Computed values

Task: estimate the r²SCAN + SOC result for CdInF3 (space group C2/m).
Answer: SOC-induced valence-band spin splitting 0.00 meV, linear-in-k valence-band spin-splitting parameter 0.00 eV Å, conduction-electron spin splitting 0.00 meV and coefficient α of the linear-in-k spin splitting in the conduction band 0.00 eV Å

Task: estimate the r²SCAN + SOC result for KTlIn2Br4 (space group P2/m).
Answer: SOC-induced valence-band spin splitting 0.00 meV, linear-in-k valence-band spin-splitting parameter 0.00 eV Å, conduction-electron spin splitting 0.00 meV and coefficient α of the linear-in-k spin splitting in the conduction band 0.00 eV Å